{"formula": "tetragonal Ti2Nb2CN3", "sg": "P4mm", "xc": "DFT (PBEsol)", "remark": "without LO-TO splitting", "ω_max(Γ) [cm⁻¹]": 635}
{"formula": "tetragonal MgZnSe2", "sg": "P-4m2", "case": "at a pressure of 6 GPa", "xc": "WC", "calculated bandgap energy [eV]": 2.0}
{"formula": "monoclinic BaSbAs", "sg": "P2_1/m", "xc": "HISS", "cell volume per atom [Å^3/atom]": 32}
{"formula": "trigonal RbK3Na2As2", "sg": "P3m1", "xc": "HSE06 hybrid DFT", "cell volume per atom [Å^3/atom]": 34}
{"formula": "Y3PdAl5", "sg": "P-62m", "xc": "HISS+SOC", "density of states N(E) averaged over approximately E_F ± 0.2 eV [states/eV per atom]": 0.231}
{"formula": "Ta2Ga", "sg": "I4/mmm", "xc": "N12", "cell volume per atom [Å^3/atom]": 17}
{"formula": "Ti3Zn2In", "sg": "P4/mmm", "xc": "HSE06 hybrid DFT", "calculated bandgap energy [eV]": 0.0}
{"formula": "tetragonal W2C", "sg": "I4/mcm", "xc": "HSE06 hybrid DFT", "lowest zone-centre optic mode frequency (negative when imaginary) [cm⁻¹]": 106.8}